{"compound": "tetragonal Ce4Mn4SiGe3", "space_group": "#107", "method": "DFT (PBEsol)", "density of states within about 0.4 eV of the Fermi energy [states/eV per atom]": 2.066, "polycrystalline shear modulus in the Voigt-Reuss-Hill approximation [GPa]": 20.47, "E_Hill [GPa]": 57.19, "ω_max(Γ) of the simulation cell [1/cm]": 357.2, "alloy formation enthalpy from the P4/nmm parent compounds CeMnSi and CeMnGe [meV/atom]": 0.867, "Poisson's ratio from the Hill-averaged bulk and shear moduli": 0.397}
{"compound": "tetragonal WPd4", "space_group": "#87", "method": "rMS-RPBEl", "density of states within about 0.4 eV of the Fermi energy [states/eV per atom]": 0.686}
{"compound": "triclinic AgAs2F12", "space_group": "#2", "method": "rVV10", "density of states within about 0.4 eV of the Fermi energy [states/eV per atom]": 0.225, "polycrystalline shear modulus in the Voigt-Reuss-Hill approximation [GPa]": 8.37, "E_Hill [GPa]": 21.96, "ω_max(Γ) of the simulation cell [1/cm]": 694.3, "Poisson's ratio from the Hill-averaged bulk and shear moduli": 0.312}
{"compound": "monoclinic CoPtCu10", "space_group": "#12", "method": "DFT (LDA)", "density of states within about 0.4 eV of the Fermi energy [states/eV per atom]": 0.596, "spin polarization near EF [%]": -45.17, "largest single-site spin moment (m_max) [μB]": 1.275}